Crystal & Symmetry & Method & Volume per atom [Å³ per atom] \\
\hline
ordered In0.5Ga0.5N & P3m1 & GGA-PBEsol & 13.3 \\